We ran PBE0-D3(BJ)//ωB97X-D3(BJ) on the gas-phase dissociation Si(NMe2) → Si + NMe2 (remark: not checked against measurements) and found that its 0 K bond dissociation energy is 3.86 eV.